Task: estimate the DFT (r2SCAN) result for Ru3GaC (Pm-3m, no. 221) (on the lattice of Co3GaC).
Answer: density of states within about 0.2 eV of the Fermi energy 0.630 states/eV per atom, G_VRH 287.0 GPa, aggregate Young's modulus Y (VRH) 757.8 GPa, C11 1284 GPa, C12 410.9 GPa and C44 215.3 GPa